Simulation summary

compound	symmetry	theory	α$_{c}$ (300 K, r²SCAN) [×10⁻⁶ K⁻¹]
TaNb$_{2}$AuC$_{2}$S	No. 160	r2SCAN, quasi-harmonic to first order	5.9
ScWMo$_{2}$	No. 129	r2SCAN, quasi-harmonic to first order	6.6